Computed values

compound & system & functional & remark & energy relative to the starting structure at path length s = 4.51 Å [meV per 5-atom cell] \\
\hline
AlInSSe2 monolayer (α-In2Se3 type, Se-Al-S-In-Se bottom to top) & uniform polarization switching at frozen lattice from the bottom-fourfold, top-sixfold state, s is the path length over every atom, polar form with fourfold metal below & r2SCAN+rVV10 & not checked against measurements & 366.3 \\